Computed values

1. cubic ZnS(110)/TbNiSb(110) junction: r²SCAN+rVV10 work of separation per unit area 1.05 J/m², shortest interatomic distance across the interface 2.28 Å, interface dipole 1.21 eV